Computed values

Compound	System	Method	Remark	Result
CHC(a) → C2(a) + H(a) on the Ru(0001) surface with a preadsorbed oxygen density of 3.9 atoms/nm²	1.02 nm² cell	optB88-vdW//rev-vdW-DF2	not checked against measurements	ΔE_rxn (species adsorbed separately) 0.80 eV
pristine TiN(100)	reaction MoF6 → MoF6* (between the inhibitors) at a full inhibitor layer of butanal (bound by butanal → C4H7O* + ½ H2; 5.6 per nm²), less one molecule per cell,, 1.78 nm² cell	optB88-vdW//r²SCAN+rVV10	not checked against measurements	reaction energy before product desorption, relative to the separated reactants -3.16 eV
Co(0001) with 7.1 Cl per nm² on its terrace	etch step *CoCl + *Cl → CoCl2(g) (the Co is an adatom, and takes Cl from the terrace), 0.84 nm² cell	r²SCAN+rVV10	not checked against measurements; the open-shell product is less sure	reaction energy with the separated products as the final state 2.36 eV; product desorption energy from the most stable adsorption geometry found 2.50 eV
splitting of an adsorbed N2H4 molecule into 2 NH2 adspecies on Rh(111)	-	rev-vdW-DF2	not checked against measurements	ΔE_rxn (species adsorbed separately) -1.30 eV
amorphous HfO2 with 6.7 OH per nm²	reaction O-H* + Hf(MeCp)2Me(OMe) → O-Hf(MeCp)2Me* + MeOH (Hf(MeCp)2Me(OMe) = methoxo(methyl)bis(methylcyclopentadienyl)hafnium) at a full inhibitor layer of acetic acid (bound by AcOH + OH* → C2H3O2* + H2O; 6.7 per nm²), less one molecule per cell,, 1.19 nm² cell	rev-vdW-DF2//r²SCAN+rVV10	not checked against measurements; a surface atom is drawn up, over an unknown barrier; one patch of a glass that a learned potential made; other bonds change too	reaction energy to the fully separated products, referenced to the separated reactants 0.37 eV
cyclo[CH(SiCl2)CHCHCHCH]* → C5H5* + SiCl2* on the Si-terminated (011) surface of MnP-type RhSi (b < a < c)	-	r²SCAN+rVV10//rev-vdW-DF2	not checked against measurements	ΔE_rxn (species adsorbed separately) 0.77 eV
methylated amorphous SiO2 (a model of SiOCH), with 2.8 Si-CH3 and 1.4 OH per nm²	reaction O-H* + PH2(tBu) → O-PH(tBu)* + H2 (PH2(tBu) = (tert-butyl)phosphine), 1.45 nm² cell	HSE06-D3(BJ)//r²SCAN+rVV10	not checked against measurements; one patch of a glass that a learned potential made; the slab may have a lower form	reaction energy before product desorption, relative to the separated reactants -0.32 eV; reaction energy to the fully separated products, referenced to the separated reactants -0.25 eV; byproduct desorption energy, E_des 0.07 eV
*SiBr2I → *SiBrI + *Br on t-WSi2(112) (tetragonal phase, Si-terminated)	-	RPBE//rev-vdW-DF2	not checked against measurements	ΔE_rxn (species adsorbed separately) -0.36 eV